DFT results

Crystal  Space group  System  Functional  Remark  Atomic volume [Å³ per atom]
Ca2TiGeN4  I-4  uniaxial strain ∥ [100]: -2%  PBEsol  -  14
ordered Ta0.5Nb0.5SSe  P-6m2  -  PBE+D3(BJ)  -  20
ruthenium tantalum oxide RuTa3O8  R-3  -  r2SCAN  -  11
Ag-Co-Al compound AgCoAl  R3m  -  EAM (force field)  doubtful: it relaxed to a cell whose proportions differ from the given one's by over 8%  15
ordered Mg0.25Zn0.75O  P3m1  -0.5% (0001) biaxial strain  PBEsol+D3  -  12
Pb2SbTaO6  Amm2  -  MACE-MPA-0 (machine-learned potential)  doubtful: it relaxed to a cell whose proportions differ from the given one's by over 8%  18
Pt3PdGeSi3  Pm  -1.5% (100) biaxial strain  PBEsol  -  15
ordered In0.5Ga0.5Bi  P3m1  -  PET-OMat-S (machine-learned potential)  -  37